Formula	Space group	System	Theory	Result
PdAl	P213	Pt substituting for Pd, 1 in 16	PET-OMat-S (machine-learned potential)	energy of substitution -0.37 eV
Mn5Si3-type Y₅Si₃	-	Hf incorporated on the Y sublattice (Hf_{Y}) (8-fold site), 1 in 20	r2SCAN meta-GGA	near-Fermi-level density of states (DOS, window half-width ≈ 0.4 eV) 0.597 states/eV per atom
Sr2AgAuBi2	P-4m2	-	DFT-LDA	near-Fermi-level density of states (DOS, window half-width ≈ 0.4 eV) 0.139 states/eV per atom
L12 Ni₃In	-	Ga incorporated on the In sublattice (Ga_{In}), 1 in 8	r2SCAN meta-GGA	near-Fermi-level density of states (DOS, window half-width ≈ 0.4 eV) 0.737 states/eV per atom; spin polarization near the Fermi level -50.15 %; total spin moment per cell 7.133 μB; maximum local spin moment 0.376 μB